Crystal  Space group  Method  Result
O₁₂ReTm₆  R3̄, #148  r²SCAN  root-mean-square displacement of Tm along one axis at 0 K 0.030 Å; root-mean-square displacement of Re along one axis at 0 K 0.026 Å; root-mean-square displacement of O along one axis at 0 K 0.055 Å
InN₄PZn₂  Pmn2₁, #31  r²SCAN  root-mean-square displacement of Zn along one axis at 0 K 0.040 Å; root-mean-square displacement of In along one axis at 0 K 0.034 Å; root-mean-square displacement of P along one axis at 0 K 0.037 Å; root-mean-square displacement of N along one axis at 0 K 0.050 Å
Ba6ZrS8  Fm-3m  r2SCAN+rVV10  root-mean-square displacement of Ba along one axis at 0 K 0.040 Å; root-mean-square displacement of Zr along one axis at 0 K 0.040 Å; root-mean-square displacement of S along one axis at 0 K 0.055 Å
Al₄O₉Sr₃  P1̄, #2  r²SCAN  root-mean-square displacement of Sr along one axis at 0 K 0.041 Å; root-mean-square displacement of Al along one axis at 0 K 0.044 Å; root-mean-square displacement of O along one axis at 0 K 0.059 Å
CrNiO₅P  C2/c, #15  r2SCAN+U  root-mean-square displacement of Ni along one axis at 0 K 0.039 Å; root-mean-square displacement of Cr along one axis at 0 K 0.035 Å; root-mean-square displacement of P along one axis at 0 K 0.036 Å; root-mean-square displacement of O along one axis at 0 K 0.054 Å
BaNi2V2O8  R-3  r2SCAN+U  root-mean-square displacement of Ba along one axis at 0 K 0.041 Å; root-mean-square displacement of Ni along one axis at 0 K 0.040 Å; root-mean-square displacement of V along one axis at 0 K 0.037 Å; root-mean-square displacement of O along one axis at 0 K 0.059 Å
HfN₂Zn  P3m1, #156  r²SCAN  root-mean-square displacement of Zn along one axis at 0 K 0.043 Å; root-mean-square displacement of Hf along one axis at 0 K 0.028 Å; root-mean-square displacement of N along one axis at 0 K 0.051 Å
In₇S₁₀  R32, #155  r2SCAN+rVV10  root-mean-square displacement of In along one axis at 0 K 0.044 Å; root-mean-square displacement of S along one axis at 0 K 0.058 Å
cubic strontium disilicide  -  r²SCAN  root-mean-square displacement of Sr along one axis at 0 K 0.046 Å; root-mean-square displacement of Si along one axis at 0 K 0.053 Å
FLiNaNiO₄P  P2₁/c, #14  r2SCAN+U  root-mean-square displacement of Na along one axis at 0 K 0.068 Å; root-mean-square displacement of Li along one axis at 0 K 0.084 Å; root-mean-square displacement of Ni along one axis at 0 K 0.040 Å; root-mean-square displacement of P along one axis at 0 K 0.040 Å; root-mean-square displacement of O along one axis at 0 K 0.059 Å; root-mean-square displacement of F along one axis at 0 K 0.059 Å
Nd₄S₁₂Si₃  R3c, #161  r²SCAN  root-mean-square displacement of Nd along one axis at 0 K 0.040 Å; root-mean-square displacement of Si along one axis at 0 K 0.048 Å; root-mean-square displacement of S along one axis at 0 K 0.054 Å
L12 TaCo3  Pm-3m  r²SCAN  root-mean-square displacement of Ta along one axis at 0 K 0.028 Å; root-mean-square displacement of Co along one axis at 0 K 0.038 Å
F₄La₂S₂Sr  I4/mmm, #139  r²SCAN  root-mean-square displacement of Sr along one axis at 0 K 0.039 Å; root-mean-square displacement of La along one axis at 0 K 0.034 Å; root-mean-square displacement of S along one axis at 0 K 0.051 Å; root-mean-square displacement of F along one axis at 0 K 0.064 Å
AgC₂FeO₆  R3̄, #148  r2SCAN+U  root-mean-square displacement of Ag along one axis at 0 K 0.045 Å; root-mean-square displacement of Fe along one axis at 0 K 0.041 Å; root-mean-square displacement of C along one axis at 0 K 0.051 Å; root-mean-square displacement of O along one axis at 0 K 0.060 Å
YBiO3  R3c  r²SCAN  root-mean-square displacement of Y along one axis at 0 K 0.036 Å; root-mean-square displacement of Bi along one axis at 0 K 0.033 Å; root-mean-square displacement of O along one axis at 0 K 0.061 Å
NiO₉Se₃Sr₂  P1̄, #2  r2SCAN+U  root-mean-square displacement of Sr along one axis at 0 K 0.043 Å; root-mean-square displacement of Ni along one axis at 0 K 0.043 Å; root-mean-square displacement of Se along one axis at 0 K 0.040 Å; root-mean-square displacement of O along one axis at 0 K 0.065 Å
D019 GaMn₃  P6₃/mmc, #194  r²SCAN  root-mean-square displacement of Mn along one axis at 0 K 0.045 Å; root-mean-square displacement of Ga along one axis at 0 K 0.042 Å
BGe₃V₅  P6₃/mcm, #193  r²SCAN  root-mean-square displacement of V along one axis at 0 K 0.038 Å; root-mean-square displacement of Ge along one axis at 0 K 0.036 Å; root-mean-square displacement of B along one axis at 0 K 0.058 Å
Cr₃FeO₈Zn₂  R3̄m, #166  r2SCAN+U  root-mean-square displacement of Zn along one axis at 0 K 0.040 Å; root-mean-square displacement of Fe along one axis at 0 K 0.039 Å; root-mean-square displacement of Cr along one axis at 0 K 0.036 Å; root-mean-square displacement of O along one axis at 0 K 0.050 Å
pyrochlore Mn₂O₇Sc₂  -  r2SCAN+U  root-mean-square displacement of Mn along one axis at 0 K 0.033 Å; root-mean-square displacement of Sc along one axis at 0 K 0.050 Å; root-mean-square displacement of O along one axis at 0 K 0.052 Å
Sc₂Te₃ (scandium(III) telluride)  P3̄1c, #163  r2SCAN+rVV10  root-mean-square displacement of Sc along one axis at 0 K 0.049 Å; root-mean-square displacement of Te along one axis at 0 K 0.039 Å
cotunnite-type strontium hydride  -  r²SCAN  root-mean-square displacement of Sr along one axis at 0 K 0.043 Å; root-mean-square displacement of H along one axis at 0 K 0.150 Å
LiYP4O12  C2/c  r²SCAN  root-mean-square displacement of Li along one axis at 0 K 0.083 Å; root-mean-square displacement of Y along one axis at 0 K 0.037 Å; root-mean-square displacement of P along one axis at 0 K 0.041 Å; root-mean-square displacement of O along one axis at 0 K 0.059 Å
Li2Sn(OH)6·2H2O  P21/c  r2SCAN+rVV10  root-mean-square displacement of Li along one axis at 0 K 0.082 Å; root-mean-square displacement of Sn along one axis at 0 K 0.036 Å; root-mean-square displacement of O along one axis at 0 K 0.064 Å; root-mean-square displacement of H along one axis at 0 K 0.128 Å
SrVO3  P21/m  r2SCAN+U  root-mean-square displacement of Sr along one axis at 0 K 0.041 Å; root-mean-square displacement of V along one axis at 0 K 0.039 Å; root-mean-square displacement of O along one axis at 0 K 0.060 Å
AlLi₃O₅Si  Pna2₁, #33  r²SCAN  root-mean-square displacement of Li along one axis at 0 K 0.080 Å; root-mean-square displacement of Al along one axis at 0 K 0.043 Å; root-mean-square displacement of Si along one axis at 0 K 0.041 Å; root-mean-square displacement of O along one axis at 0 K 0.055 Å
AuCaIn  Pnma, #62  r²SCAN  root-mean-square displacement of Ca along one axis at 0 K 0.055 Å; root-mean-square displacement of Au along one axis at 0 K 0.037 Å; root-mean-square displacement of In along one axis at 0 K 0.040 Å
pyrochlore terbium ruthenate  -  r²SCAN  root-mean-square displacement of Tb along one axis at 0 K 0.033 Å; root-mean-square displacement of Ru along one axis at 0 K 0.029 Å; root-mean-square displacement of O along one axis at 0 K 0.053 Å
Al₉Co₃Y₂  Cmcm, #63  r²SCAN  root-mean-square displacement of Y along one axis at 0 K 0.037 Å; root-mean-square displacement of Co along one axis at 0 K 0.039 Å; root-mean-square displacement of Al along one axis at 0 K 0.050 Å
Ba₇Cl₂F₁₂  P6̄, #174  r²SCAN  root-mean-square displacement of Ba along one axis at 0 K 0.038 Å; root-mean-square displacement of Cl along one axis at 0 K 0.061 Å; root-mean-square displacement of F along one axis at 0 K 0.069 Å
Br₄HgLi₂  I4̄, #82  r2SCAN+rVV10  root-mean-square displacement of Li along one axis at 0 K 0.099 Å; root-mean-square displacement of Hg along one axis at 0 K 0.051 Å; root-mean-square displacement of Br along one axis at 0 K 0.058 Å
LaYO₃ (lanthanum yttrium oxide)  Ibca, #73  r²SCAN  root-mean-square displacement of La along one axis at 0 K 0.033 Å; root-mean-square displacement of Y along one axis at 0 K 0.035 Å; root-mean-square displacement of O along one axis at 0 K 0.058 Å